We ran WC on SrRhGa3 (100) in I4mm, tetragonal (8.7 Å thick film) and found that its vacuum work function is 3.38 eV.
When the (10-10) surface of Mg5In in R32 (9.5 Å film) is calculated with MS1 (remark: doubtful: it includes the strain energy of another functional's geometry), the surface energy per unit area is 0.74 J/m².
We ran HSE06 hybrid DFT on La3MnGa3Ge2 in P-62m (remark: not the ground state; doubtful: it includes the strain energy of another functional's geometry) and found that its ΔH_f is -0.66 eV/atom.
We ran HSE06 hybrid DFT on Pb2SeO4F2 (001) in C2/c, monoclinic (8.3 Å thick film) and found that its conduction band minimum below the vacuum level is 1.92 eV.